Computed values

[rev-vdW-DF2] Ta-on-W substitutional defect in unsupported monolayer 2H-WS2 subjected to 2% equibiaxial compression (remark: depends on the cell's size; a carrier spreads over the cell; such values missed their lab check): transition level above valence band (0/-1) = 0.49 eV, transition level below conduction band (0/-1) = 1.38 eV, transition level relative to the vacuum level (0/-1) = -5.35 eV
[DD-PBE0 on r2SCAN geometries] added Ir atom in a-Y2Si2O7, mean of per-cell minimum-energy sites (remark: not checked against measurements; a learned potential made the glass): transition level above valence band (+3/+2) = 3.30 eV, transition level above valence band (+2/+1) = 3.51 eV, transition level above valence band (+1/-1) = 4.78 eV
[DD-PBE0 on r2SCAN geometries] added Co atom in a-Al2SiO5, mean of per-cell minimum-energy sites (remark: not checked against measurements; a learned potential made the glass): transition level above valence band (+2/+1) = 4.99 eV, transition level above valence band (+1/-1) = 5.73 eV
[HISS] diamond cubic Si (Fd-3m), Au–B complex (Au(Si)–B(Si)), net spin moment: 2 μB for charge 0, 3 μB for charge -1 (remark: the spin is unsure; the pair isn't bound at some charges; this method missed its lab check): transition level above valence band (0/-1) = 0.66 eV, transition level below conduction band (0/-1) = 0.76 eV
[r2SCAN] rutile SnO2 (P42/mnm), Re on Sn's site, net spin 1 μB at charge +2 and 2 μB at charge +1 (remark: this method missed its lab check): transition level above valence band (+2/+1) = 1.14 eV, transition level below conduction band (+2/+1) = 0.64 eV
[DD-RSH-CAM] MgZn7Se8 (F-43m), B on Se's site, an ordered alloy, on the 16e site with 4 Zn neighbours at a mean 2.47 Å: transition level above valence band (+3/0) = 1.27 eV, transition level below conduction band (+3/0) = 1.94 eV, transition level above valence band (0/-1) = 1.55 eV, transition level below conduction band (0/-1) = 1.65 eV, transition level above valence band (-1/-2) = 2.48 eV, transition level below conduction band (-1/-2) = 0.72 eV
[HSE06] fluorite CaF2, substitutional La impurity at the Ca site (La(Ca)), net spin moment: 0 μB for charge -1, 1 μB for charge -2: transition level above valence band (-1/-2) = 9.34 eV, transition level below conduction band (-1/-2) = 0.10 eV
[r2SCAN+rVV10 with HSE06 band edges] rhombohedral Bi2Se3 (R-3m), interstitial Ti (remark: a lower state may be missing; spin-orbit coupling matters here, and is left out; less sure for a partly filled d or f shell; this method missed its lab check): transition level above valence band (+3/+2) = 0.71 eV, transition level below conduction band (+3/+2) = 0.09 eV
[r2SCAN] wurtzite AlN (P63mc), Ca on Al's site next to Ge on Al's site, in its lowest form at each charge (remark: the pair may not be bound; not checked against measurements): transition level above valence band (0/-2) = 4.46 eV, pressure coefficient of the transition level's height above the valence band (0/-2) = 29 meV/GPa, pressure coefficient of the transition level's depth below the conduction band (0/-2) = 14 meV/GPa
[HSE06] N adatom on a freestanding WSi2N4 monolayer (remark: such values missed their lab check): transition level above valence band (+1/0) = -0.16 eV, transition level below conduction band (+1/0) = 2.80 eV, transition level relative to the vacuum level (+1/0) = -5.64 eV, transition level above valence band (0/-1) = 0.99 eV, transition level below conduction band (0/-1) = 1.64 eV, transition level relative to the vacuum level (0/-1) = -4.49 eV
[r2SCAN] zincblende Si0.5Ge0.5, substitutional Au impurity at the Si site (Au(Si)), ordered compound, not a random alloy, M_tot(q = +1) = 2 μB, M_tot(q = 0) = 1 μB (remark: the spin is unsure; this method missed its lab check): transition level above valence band (+1/0) = 0.05 eV, transition level below conduction band (+1/0) = 0.72 eV
[G₀W₀@r2SCAN + r2SCAN relaxation energies] cubic BAs (F-43m), Bi on B's site (remark: spin-orbit coupling matters here, and is left out; not converged with the cell's size; not checked against measurements): transition level above valence band (+2/+1) = 0.71 eV, transition level above valence band (+1/0) = 1.25 eV